| Compound | Case | Functional | Remark | Minimum bond distance r_min(Al–O) [Å] | d_max(Al–O) [Å] |
|---|---|---|---|---|---|
| bare α-Al2O3 (0001) substrate | surface Al atom (bonded to 6 O; 0.7 Å below the adsorbate-free surface's top heavy atom) beside reacted SiMeCl3 (split into CH3Cl2Si (on Al and O) and Cl (on Al)), adsorbate coverage of 0.73 per nm² | r²SCAN+rVV10 | other products may be lower | 1.73 | 2.10 |